Computed values

compound & space group & system & theory & calculated band gap [eV] & lab value \\
\hline
(110) strontium pyrotantalate surface & #12 & film 16.7 angstroms in thickness & DFT-HSE06 & 5.50 & bulk Sr2Ta2O7 (Cmcm): band gap = 4.6 eV (powder) \\
Hf$_2$CoGe$_2$ & #127 & - & HSEsol & 0.00 & - \\
CuMgP$_2$O$_7$ & #15 & - & DFT-HSE06 & 3.70 & - \\
(100) Ti$_5$Sb surface & #65 & film 12.0 angstroms in thickness & DFT-PBEsol & 0.00 & - \\
Pb2Ge8Se3STe6 & Cm & - & DFT-PBEsol & 0.36 & - \\
(0 1 0) orthorhombic Al5CuPtSr surface & Imm2, orthorhombic & 14.6 Å film & BEEF-vdW & 0.00 & - \\
PtAg3Zn4 & - & (110) film, about 8 Å thick, with In for the outermost Ag & DFT-HSE06 & 0.00 & - \\
Fe$_{10}$CoNi & #2 & - & DFT-HSE06 & 0.00 & - \\